DFT results

Formula & Space group & Case & Method & Remark & Result \\
\hline
clean Cu(111) & - & F atom (bonded to 3 Cu of the surface) of the adsorbed product of the step MoF6 → MoF5* + F*, areal coverage of 1.14 per square nanometer & PBEsol ΔSCF on r2SCAN+rVV10 geometries & not checked against measurements; may be in another magnetic state; the product may have lower forms & core-level F 1s binding-energy shift (relative to F bonded to Mo in gaseous MoF6, after adding the adsorbate-free surface's work function) -5.23 eV \\
Mo3Al & Pm-3n, no. 223 & Mg diffusing by the vacancy mechanism, substitutional on the Mo site, paired with V_Mo & optB86b-vdW on r2SCAN geometries & not checked against measurements & solute-vacancy binding energy (positive if they attract) 1.06 eV \\
LiF(100) surface & - & ligand transfer F* + Ga(CH3)3 → CH3* + GaF(CH3)2, which hands CH3 to a top Li atom (originally bonded to 5 F), periodic surface cell, 1.18 nm² in area & r2SCAN+rVV10 & this method missed its lab check on barriers; a higher saddle may lie on the way; no saddle was found; the ligand ends on another atom & overall barrier (largest rise from any state to a later one, desorption included) 3.03 eV \\
α-quartz SiO2(0001) at a coverage of 9.7 F nm⁻² & - & etch step (*O)SiF3 + CHF3(g) → *OCHF2 + SiF4(g) (CHF3 breaking the last Si-O back bond; once the site has reacted with 1 HF), simulation box with 1.44 nm² in-plane area & HSE06-D3(BJ)//r2SCAN+rVV10 & one edge is a state of the slab's back & computed gap of the thin slab with its surface states (before the step) 7.74 eV; highest occupied level of the slab (before the step, relative to vacuum) -10.19 eV; lowest unoccupied level of the slab (before the step, relative to vacuum) -2.46 eV; computed gap of the thin slab with its surface states (after the step, with any gaseous product gone) 7.71 eV; highest occupied level of the slab (after the step, with any gaseous product gone, relative to vacuum) -10.18 eV; lowest unoccupied level of the slab (after the step, with any gaseous product gone, relative to vacuum) -2.48 eV \\
regular Si-N bond near the interface of nitrided SiO2 on Si(001) & - & 1.5 Å into the amorphous SiO2 from interface 1, total charge 0, reaction: Si-N + NH3 → Si-NH2 + H-N & r2SCAN meta-GGA & one path at one site in one model; the bonds that change differ from those named; not checked against measurements & forward barrier 0.73 eV; reverse barrier 0.26 eV; reaction energy (final less initial state) 0.48 eV \\
the reaction CH3CH* → CH3* + CH* on Ir(100) & - & - & r2SCAN+rVV10//rev-vdW-DF2 & the same calculation in rev-vdW-DF2 missed its lab check & activation barrier from the adsorbed reactant 1.16 eV \\
MoCl5 adsorbed on Si-terminated tetragonal MoSi2(112) precovered with 5.6 I per nm² & - & 1.24 nm² cell & r2SCAN+rVV10//rev-vdW-DF2 & the same calculation in rev-vdW-DF2 missed its lab check on clean surfaces; the surface itself rearranges; the layer rearranges into a higher form than its reference, and a lower one may exist; an adsorbed state may be short-lived; the search may have missed a lower arrangement of the layer; it binds differently on the clean surface & change in adsorption energy from the clean surface (positive if weaker) 2.32 eV \\
wurtzite AlN & P63mc & Ga on Al's site next to interstitial N, charge +1, spin 1, about Cs symmetry, nucleus: Al with 4 N at 1.86 to 1.90 Å, 5.28 Å from the atom with the most spin, mean of 2 alike & HSE06 hybrid DFT & the isotropic part lacks core polarization & principal ²⁷Al hyperfine value (smallest in size) 4.07 MHz; principal ²⁷Al hyperfine value (middle in size) 4.23 MHz; principal ²⁷Al hyperfine value (largest in size) 5.57 MHz \\